Calculated properties

According to PBEsol, CsO8S2V (P-3, no. 147) has a calculated largest gap near EF of 2.333 eV and a calculated E_gap (HOMO-LUMO) of 0.000 eV.